Relaxed structures from a DFT study of interstitial H at the Si core of the 90° Shockley partial in SiC (F-43m)

They can include metastable forms and reference structures, such as a clean host or a free molecule. Learned potentials proposed many of the starting structures, and made any amorphous part.

The defect in the dipole's cell (C288HSi288, net moment 1 μB), relaxed in r2SCAN:
577
Lattice="15.0888 -15.1411 0.0158 16.9147 15.1411 -0.0209 0 0 12.3218" pbc="T T T"
Si 17.451 -12.282 0.012
C 12.052 -10.414 0.011
Si 13.833 -9.777 0.01
C 8.442 -7.88 0.017
C 13.821 -7.883 0.006
Si 15.605 -7.252 0.006
C 15.643 -5.363 0.004
C 20.926 -5.381 0.005
Si 22.698 -4.786 0.022
Si 6.598 -4.7 0.011
Si 17.43 -4.731 0.002
C 22.752 -2.901 0.023
C 27.844 -2.919 0.007
C 6.518 -2.806 0.006
Si 2.87 -2.196 0.012
Si 14.042 -2.2 0
C 2.61 -0.307 0.034
C 14.308 -0.312 0.002
Si 0.803 0.323 0.005
Si 6.002 0.362 0.008
C 16.286 2.215 -0.003
C 27.266 2.158 0.006
Si 18.088 2.845 -0.006
Si 29.04 2.831 -0.006
Si 12.845 2.905 -0.002
C 18.158 4.737 0
C 23.55 4.684 0.029
C 12.867 4.762 0.003
Si 25.351 5.332 0.005
Si 14.636 5.378 0.001
Si 19.954 5.356 0.004
C 9.339 7.236 -0.003
C 14.636 7.254 0.005
C 19.968 7.255 0.002
Si 11.104 7.85 0.018
Si 16.402 7.887 0
Si 21.756 7.887 0.007
C 11.081 9.711 0.047
C 16.362 9.774 -0.004
C 21.73 9.79 -0.003
Si 12.826 10.353 0.005
Si 18.126 10.408 -0.007
C 18.028 12.299 -0.014
Si 14.468 12.907 -0.017
Si 11.156 0.512 0.061
Si 23.543 2.757 0.065
Si 24.521 -2.324 0.17
H 9.732 0.155 0.325
C 25.057 -0.501 0.606
C 26.59 -0.495 1.316
Si 8.56 0.508 1.319
C 13.05 -12.935 1.547
C 14.736 -10.405 1.549
C 20.027 -10.365 1.532
Si 16.502 -9.768 1.548
C 11.129 -7.886 1.547
C 16.489 -7.884 1.545
C 21.774 -7.882 1.538
Si 12.928 -7.253 1.548
Si 23.545 -7.294 1.55
Si 18.258 -7.247 1.544
C 12.965 -5.352 1.546
C 18.29 -5.368 1.543
C 7.548 -5.297 1.548
Si 20.064 -4.751 1.545
Si 9.367 -4.666 1.51
Si 14.772 -4.729 1.545
C 20.149 -2.868 1.539
C 14.881 -2.837 1.546
C 9.407 -2.729 1.453
Si 11.339 -2.16 1.52
Si 16.699 -2.202 1.538
C 22.173 -0.381 1.489
C 16.944 -0.316 1.526
Si 18.768 0.314 1.497
Si 30.169 0.312 1.512
C 3.255 2.231 1.536
C 13.655 2.223 1.542
C 18.966 2.202 1.528
C 8.442 2.316 1.473
Si 20.798 2.806 1.533
Si 4.973 2.91 1.52
Si 10.212 2.933 1.536
Si 15.439 2.853 1.54
C 15.499 4.739 1.541
C 20.849 4.712 1.543
C 26.243 4.667 1.539
C 10.217 4.778 1.534
Si 6.692 5.406 1.509
Si 11.991 5.377 1.545
Si 17.281 5.37 1.54
C 17.292 7.261 1.541
C 22.668 7.254 1.55
Si 13.748 7.871 1.547
Si 19.073 7.891 1.54
C 13.712 9.747 1.548
C 19.04 9.788 1.536
Si 15.462 10.394 1.537
Si 20.819 10.429 1.536
C 15.369 12.28 1.524
Si 17.106 12.93 1.524
C 16.884 14.821 1.52
Si 14.81 -12.294 1.551
Si 11.129 -9.803 1.552
Si 7.544 -7.233 1.559
C 23.541 -5.447 1.558
Si 25.291 -4.839 1.625
C 3.821 -2.812 1.557
Si 21.923 -2.271 1.553
Si 26.964 -2.33 1.555
Si 5.603 -2.148 1.57
C 5.323 -0.255 1.618
C 11.76 -0.288 1.581
Si 3.464 0.347 1.569
Si 13.534 0.332 1.568
Si 26.267 2.728 1.552
Si 22.655 5.329 1.568
C 11.987 7.238 1.556
C 25.263 -2.997 1.714
C 24.384 2.108 1.656
Si 23.92 0.233 1.869
C 9.093 -0.279 2.912
Si 8.593 -2.126 3.031
C 29.276 -0.337 3.012
Si 21.342 0.27 3.018
Si 27.399 0.265 2.964
Si 7.568 2.963 3.038
C 7.578 4.806 3.044
C 15.711 -12.926 3.09
Si 17.458 -12.283 3.095
C 12.049 -10.421 3.089
C 17.392 -10.401 3.088
Si 13.831 -9.781 3.088
Si 19.145 -9.756 3.083
C 8.442 -7.883 3.097
C 13.821 -7.887 3.086
C 19.129 -7.886 3.083
Si 15.605 -7.254 3.085
Si 20.892 -7.271 3.081
Si 10.236 -7.232 3.084
C 15.644 -5.366 3.083
C 20.902 -5.416 3.084
C 10.256 -5.302 3.072
Si 22.668 -4.845 3.091
Si 12.081 -4.705 3.085
Si 17.43 -4.732 3.082
Si 6.651 -4.643 3.095
C 22.676 -3.02 3.089
C 27.847 -2.905 3.102
C 12.163 -2.802 3.091
C 17.536 -2.847 3.079
C 6.644 -2.668 3.093
Si 2.863 -2.198 3.091
Si 14.03 -2.195 3.089
Si 19.325 -2.221 3.076
C 2.618 -0.306 3.092
C 14.306 -0.312 3.113
C 19.55 -0.334 3.055
Si 0.816 0.324 3.073
Si 16.117 0.324 3.085
Si 10.878 0.363 3.087
C 11.021 2.241 3.066
C 16.291 2.213 3.077
C 21.661 2.158 3.096
C 27.242 2.163 3.065
C 5.819 2.356 3.072
Si 18.093 2.842 3.073
Si 29.029 2.82 3.061
Si 12.802 2.859 3.08
C 12.849 4.736 3.083
C 18.163 4.737 3.078
C 23.547 4.683 3.129
Si 25.351 5.328 3.087
Si 9.344 5.398 3.074
Si 14.624 5.364 3.082
Si 19.96 5.359 3.082
C 9.339 7.248 3.081
C 14.63 7.245 3.085
C 19.978 7.266 3.08
Si 11.108 7.846 3.102
Si 16.398 7.883 3.081
Si 21.772 7.904 3.085
C 11.09 9.697 3.129
C 16.36 9.77 3.077
C 21.762 9.83 3.076
Si 12.826 10.357 3.094
Si 18.123 10.406 3.074
C 18.024 12.296 3.065
Si 14.463 12.916 3.056
Si 5.998 0.507 3.223
Si 23.532 2.758 3.185
Si 24.356 -2.348 3.267
C 23.847 -0.515 3.73
Si 8.102 0.515 4.277
C 22.307 -0.502 4.404
C 26.733 -0.381 4.548
C 13.035 -12.938 4.623
Si 14.804 -12.299 4.629
C 14.732 -10.409 4.629
C 20.027 -10.361 4.633
Si 11.147 -9.78 4.63
Si 16.5 -9.771 4.628
C 11.138 -7.873 4.624
C 16.486 -7.887 4.626
C 21.777 -7.879 4.622
Si 18.255 -7.252 4.623
Si 23.546 -7.283 4.637
Si 7.543 -7.234 4.638
Si 12.933 -7.247 4.624
C 12.97 -5.351 4.62
C 18.285 -5.375 4.623
C 23.544 -5.43 4.644
C 7.549 -5.3 4.634
Si 20.058 -4.764 4.622
Si 9.364 -4.668 4.625
Si 14.774 -4.73 4.623
C 20.135 -2.892 4.619
C 3.807 -2.83 4.625
C 14.886 -2.843 4.621
C 9.402 -2.735 4.623
Si 21.905 -2.328 4.611
Si 26.958 -2.273 4.632
Si 11.298 -2.157 4.649
Si 16.7 -2.203 4.619
Si 5.573 -2.147 4.632
C 16.945 -0.318 4.619
Si 3.412 0.337 4.649
Si 13.446 0.341 4.645
Si 18.747 0.317 4.602
Si 30.149 0.31 4.571
C 3.251 2.23 4.624
C 13.642 2.222 4.62
C 18.953 2.207 4.616
C 8.439 2.322 4.556
Si 15.432 2.848 4.617
Si 20.778 2.821 4.621
Si 26.337 2.807 4.638
Si 4.972 2.915 4.626
Si 10.199 2.905 4.606
C 15.496 4.736 4.62
C 20.842 4.722 4.627
C 26.278 4.712 4.622
C 10.217 4.767 4.609
Si 22.648 5.341 4.649
Si 6.695 5.405 4.599
Si 11.988 5.371 4.627
Si 17.279 5.366 4.619
C 11.988 7.235 4.638
C 17.291 7.257 4.62
C 22.665 7.26 4.631
Si 13.749 7.867 4.627
Si 19.071 7.886 4.62
C 13.716 9.741 4.627
C 19.037 9.782 4.614
Si 15.462 10.396 4.616
Si 20.814 10.421 4.615
C 15.368 12.286 4.603
Si 17.107 12.931 4.603
C 16.886 14.824 4.586
Si 25.3 -4.827 4.683
C 25.277 -2.976 4.74
C 5.162 -0.281 4.687
C 11.573 -0.269 4.684
C 24.557 2.142 4.741
Si 24.987 0.259 4.954
C 7.822 -0.283 5.972
Si 21.516 0.261 6.047
Si 8.321 -2.141 6.1
C 19.64 -0.337 6.1
C 29.358 -0.34 6.127
Si 16.101 0.325 6.148
Si 27.565 0.264 6.082
C 21.693 2.159 6.137
C 5.873 2.258 6.148
Si 7.586 2.937 6.111
C 7.578 4.79 6.13
Si 9.345 5.389 6.149
C 18.029 12.299 6.147
Si 14.468 12.907 6.144
C 15.706 -12.926 6.172
Si 17.453 -12.282 6.174
C 12.052 -10.414 6.172
C 17.392 -10.396 6.169
Si 13.833 -9.777 6.171
Si 19.144 -9.739 6.165
C 8.442 -7.88 6.178
C 13.821 -7.882 6.167
C 19.135 -7.868 6.164
Si 15.605 -7.252 6.166
Si 20.903 -7.252 6.163
Si 10.24 -7.241 6.165
C 15.643 -5.364 6.164
C 20.926 -5.38 6.167
C 10.271 -5.327 6.152
Si 22.698 -4.786 6.183
Si 6.6 -4.697 6.173
Si 12.091 -4.716 6.161
Si 17.43 -4.732 6.163
C 22.752 -2.901 6.184
C 27.844 -2.918 6.168
C 6.525 -2.802 6.169
C 12.196 -2.824 6.157
C 17.539 -2.845 6.159
Si 2.872 -2.196 6.174
Si 14.037 -2.199 6.16
Si 19.337 -2.219 6.151
C 2.614 -0.308 6.195
C 14.299 -0.315 6.158
Si 0.806 0.322 6.166
Si 6.045 0.364 6.185
C 16.284 2.213 6.157
C 27.266 2.158 6.167
C 11.074 2.342 6.154
Si 18.086 2.844 6.154
Si 23.543 2.757 6.226
Si 29.04 2.831 6.155
Si 12.83 2.898 6.16
C 18.157 4.736 6.161
C 23.55 4.684 6.19
C 12.869 4.763 6.165
Si 25.351 5.332 6.166
Si 14.634 5.377 6.163
Si 19.953 5.356 6.165
C 9.34 7.241 6.158
C 14.637 7.255 6.166
C 19.968 7.255 6.163
Si 11.105 7.852 6.18
Si 16.402 7.888 6.161
Si 21.757 7.888 6.168
C 11.081 9.713 6.208
C 16.363 9.775 6.157
C 21.731 9.792 6.158
Si 12.827 10.354 6.166
Si 18.127 10.409 6.154
Si 24.522 -2.324 6.331
Si 10.916 0.496 6.296
C 25.056 -0.5 6.767
Si 8.818 0.504 7.337
C 26.59 -0.495 7.477
C 9.41 -2.73 7.613
C 22.174 -0.381 7.65
C 8.451 2.318 7.632
C 13.049 -12.935 7.708
Si 14.81 -12.294 7.712
C 14.735 -10.405 7.71
C 20.029 -10.366 7.693
Si 11.129 -9.803 7.713
Si 16.502 -9.768 7.709
C 11.128 -7.885 7.708
C 16.489 -7.884 7.706
C 21.775 -7.882 7.7
Si 12.928 -7.253 7.708
Si 23.545 -7.293 7.711
Si 7.545 -7.231 7.72
Si 18.258 -7.247 7.705
C 12.965 -5.353 7.706
C 18.29 -5.368 7.704
C 23.541 -5.447 7.72
C 7.55 -5.296 7.709
Si 20.064 -4.751 7.706
Si 9.367 -4.662 7.672
Si 14.772 -4.73 7.704
C 20.149 -2.868 7.699
C 3.823 -2.812 7.718
C 14.882 -2.839 7.703
Si 21.923 -2.271 7.714
Si 26.964 -2.33 7.716
Si 11.342 -2.153 7.682
Si 16.699 -2.203 7.697
Si 5.608 -2.146 7.731
C 11.766 -0.299 7.741
C 16.947 -0.317 7.68
Si 3.474 0.345 7.727
Si 13.514 0.329 7.712
Si 18.769 0.313 7.655
Si 30.169 0.312 7.672
C 3.258 2.23 7.696
C 13.654 2.22 7.7
C 18.966 2.202 7.687
Si 26.267 2.728 7.713
Si 20.798 2.806 7.693
Si 4.978 2.906 7.68
Si 10.204 2.947 7.685
Si 15.434 2.851 7.699
C 15.499 4.738 7.702
C 20.849 4.712 7.703
C 26.243 4.667 7.7
C 10.222 4.794 7.699
Si 22.655 5.33 7.729
Si 6.694 5.404 7.671
Si 11.993 5.381 7.704
Si 17.28 5.369 7.701
C 11.99 7.242 7.717
C 17.292 7.261 7.701
C 22.668 7.254 7.71
Si 13.75 7.873 7.707
Si 19.073 7.891 7.701
C 13.713 9.749 7.709
C 19.041 9.789 7.697
Si 15.462 10.395 7.697
Si 20.82 10.43 7.697
C 15.369 12.28 7.685
Si 17.106 12.93 7.685
C 16.883 14.821 7.679
Si 25.291 -4.838 7.786
C 5.334 -0.257 7.778
C 24.384 2.108 7.817
C 25.263 -2.996 7.876
Si 23.92 0.233 8.03
C 9.101 -0.274 9.075
Si 27.399 0.265 9.124
C 17.392 -10.401 9.248
Si 13.831 -9.78 9.249
Si 19.145 -9.757 9.242
C 13.821 -7.887 9.247
C 19.129 -7.887 9.244
Si 15.605 -7.254 9.246
Si 20.892 -7.271 9.241
Si 10.236 -7.23 9.246
C 15.644 -5.365 9.244
C 20.902 -5.416 9.246
C 10.257 -5.3 9.234
Si 12.082 -4.708 9.245
Si 17.43 -4.732 9.243
C 22.676 -3.02 9.25
C 12.169 -2.809 9.25
C 17.535 -2.846 9.239
Si 2.862 -2.199 9.25
Si 14.034 -2.195 9.245
Si 19.325 -2.221 9.237
Si 8.601 -2.105 9.186
C 2.615 -0.307 9.247
C 19.55 -0.333 9.215
C 29.276 -0.337 9.172
Si 0.815 0.324 9.231
Si 16.126 0.324 9.237
Si 21.342 0.27 9.179
Si 10.883 0.351 9.236
C 11.022 2.238 9.22
C 16.294 2.213 9.236
C 27.242 2.163 9.226
C 5.822 2.35 9.232
Si 18.095 2.843 9.232
Si 29.029 2.82 9.222
Si 7.576 2.948 9.177
Si 12.8 2.857 9.233
C 12.85 4.735 9.243
C 18.163 4.738 9.238
C 7.58 4.8 9.206
Si 25.351 5.329 9.248
Si 9.343 5.399 9.234
Si 14.625 5.364 9.241
Si 19.96 5.359 9.243
C 9.338 7.25 9.244
C 14.63 7.245 9.245
C 19.978 7.266 9.241
Si 16.398 7.883 9.241
Si 21.772 7.905 9.246
C 16.359 9.77 9.238
C 21.762 9.831 9.237
Si 18.123 10.406 9.235
C 18.023 12.296 9.226
Si 14.463 12.916 9.217
C 15.711 -12.926 9.25
Si 17.458 -12.283 9.254
C 12.048 -10.421 9.25
C 8.442 -7.882 9.258
Si 22.667 -4.845 9.253
Si 6.652 -4.639 9.255
C 27.847 -2.904 9.263
C 6.645 -2.667 9.255
C 14.325 -0.313 9.253
C 21.661 2.159 9.257
Si 23.533 2.759 9.346
C 23.547 4.683 9.29
Si 11.108 7.846 9.262
C 11.09 9.698 9.29
Si 12.826 10.357 9.255
Si 24.356 -2.348 9.428
Si 6.007 0.5 9.379
C 23.846 -0.515 9.892
Si 8.098 0.514 10.425
C 22.307 -0.501 10.565
C 26.733 -0.382 10.709
Si 30.149 0.309 10.732
C 8.438 2.32 10.718
Si 10.194 2.899 10.75
C 16.886 14.824 10.746
C 13.035 -12.938 10.784
Si 14.804 -12.299 10.789
C 14.732 -10.409 10.79
C 20.026 -10.362 10.792
Si 11.147 -9.78 10.791
Si 16.499 -9.771 10.788
C 11.138 -7.872 10.785
C 16.486 -7.886 10.787
C 21.776 -7.881 10.783
Si 18.255 -7.251 10.784
Si 23.546 -7.284 10.798
Si 7.544 -7.233 10.799
Si 12.933 -7.248 10.786
C 12.97 -5.352 10.782
C 18.285 -5.374 10.784
C 23.543 -5.431 10.806
C 7.55 -5.299 10.795
Si 20.058 -4.764 10.783
Si 25.3 -4.827 10.845
Si 9.365 -4.664 10.786
Si 14.775 -4.729 10.784
C 20.135 -2.891 10.781
C 3.803 -2.832 10.785
C 14.888 -2.841 10.782
C 9.403 -2.725 10.787
Si 21.905 -2.327 10.772
Si 26.958 -2.273 10.793
Si 5.568 -2.151 10.787
Si 11.311 -2.167 10.804
Si 16.702 -2.202 10.78
C 5.146 -0.286 10.835
C 11.643 -0.28 10.81
C 16.947 -0.317 10.779
Si 3.403 0.336 10.804
Si 13.501 0.341 10.78
Si 18.749 0.318 10.763
C 3.248 2.23 10.783
C 13.649 2.224 10.778
C 18.954 2.208 10.777
Si 20.779 2.821 10.781
Si 26.337 2.807 10.799
Si 4.97 2.913 10.779
Si 15.439 2.851 10.775
C 15.498 4.737 10.781
C 20.843 4.723 10.788
C 26.278 4.712 10.783
C 10.217 4.76 10.771
Si 22.649 5.341 10.81
Si 6.695 5.402 10.755
Si 11.987 5.37 10.783
Si 17.281 5.367 10.779
C 11.987 7.233 10.799
C 17.291 7.257 10.781
C 22.665 7.261 10.792
Si 13.749 7.866 10.787
Si 19.071 7.886 10.781
C 13.715 9.74 10.788
C 19.036 9.781 10.775
Si 15.461 10.395 10.776
Si 20.813 10.419 10.775
C 15.368 12.285 10.763
Si 17.107 12.931 10.763
C 25.277 -2.976 10.901
C 24.557 2.142 10.902
Si 24.987 0.259 11.115
C 7.776 -0.278 12.157
Si 21.515 0.261 12.209
Si 27.565 0.263 12.243
C 15.705 -12.926 12.332
C 17.392 -10.396 12.33
Si 19.143 -9.739 12.324
C 19.134 -7.868 12.325
Si 20.903 -7.252 12.323
Si 10.24 -7.241 12.326
C 10.271 -5.326 12.313
Si 12.092 -4.718 12.322
C 12.199 -2.823 12.32
C 17.539 -2.843 12.321
Si 19.336 -2.218 12.313
Si 8.309 -2.148 12.263
C 19.639 -0.336 12.263
C 29.359 -0.34 12.288
Si 16.11 0.326 12.312
C 21.692 2.159 12.298
C 5.864 2.257 12.307
C 11.072 2.328 12.315
Si 7.575 2.938 12.255
C 7.576 4.787 12.292
Si 9.343 5.384 12.307
